DFT results

When the etch step (*Si)2(*SiH)CH + H(g) → (*Si)(*SiH)CH2 + *Si• (H• breaking the C-Si back bond, from the C side; C in place of the reacting Si atom) on H-terminated Si(100)-(2×1) (one H per dimer atom) (1.18 nm² cell) is calculated with r²SCAN+rVV10, the d(C–H) of the new bond in the product is 1.11 Å.